{"compound": "orthorhombic BaTi2Nb2O6", "space_group": "Cmmm, orthorhombic", "system": "fluorine dopant on an oxygen site (F_{O}) (6-fold site), substitution level 1/18", "method": "DFT (PBEsol)", "calculated ε(lowest unoccupied) − ε(highest occupied) [eV]": 0.000}
{"compound": "monoclinic YCu6Ga6", "space_group": "C2/m, monoclinic", "system": "mercury dopant on a gallium site (Hg_{Ga}) (site 3 of 3), substitution level 1/12", "method": "SG4", "D(E) averaged from about 0.4 eV below to about 0.4 eV above EF [states/eV per atom]": 0.269}
{"compound": "Zr5C2N3", "space_group": "I4/mmm", "system": "(110) surface, 6.9 Å film", "method": "DFT-LDA", "remark": "doubtful: it includes the strain energy of another functional's geometry", "E_surf [J/m^2]": 1.88}
{"compound": "cubic Co2Si3Ge", "space_group": "Pn-3m, cubic", "method": "PET-OMat-S (machine-learned potential)", "volume [Å3/atom]": 13.5}
{"compound": "monoclinic Cs2Hg2Br2I3Cl", "space_group": "Pm, monoclinic", "method": "SevenNet-0 (machine-learned potential)", "remark": "doubtful: it relaxed to a cell whose proportions differ from the given one's by over 8%", "formation energy [eV/atom]": -1.09}
{"compound": "Ga5AlN5As", "space_group": "P3m1", "system": "Cd substituting for Ga (site 1 of 5), 1 in 20", "method": "PBEsol+D3(BJ)", "remark": "doubtful: it includes the strain energy of another functional's geometry", "substitutional energy [eV]": 1.77}
{"compound": "Janus SnSSe", "space_group": "P3m1, trigonal", "system": "two-dimensional (2D) nanosheet, 5 monolayers", "method": "GLLB-SC", "electron effective mass [m_e]": 0.37}
{"compound": "tetragonal K4Sr3CdBi4", "space_group": "I-42m, tetragonal", "method": "DFT (PBEsol)", "Voigt–Reuss–Hill shear modulus [GPa]": 7.24, "VRH-averaged elastic modulus E [GPa]": 18.72, "highest Γ-point phonon frequency of the simulation cell [cm-1]": 149.3, "energy relative to the composition-weighted average of KSrBi and KCdBi in their P4/nmm forms [meV per atom]": -4.159, "Poisson's ratio (Voigt–Reuss–Hill average)": 0.292, "longitudinal wave speed cL in a polycrystal [km s⁻¹]": 2.326}